DFT results

rev-vdW-DF2 predicts that an adlayer of atomic C on Si-terminated hexagonal MoSi2(10-11) (1.07 nm² cell) (remark: not checked against measurements) has a mean formation energy per adsorbate (0.9 per nm², against CH4(g) and H2(g)) of 1.57 eV.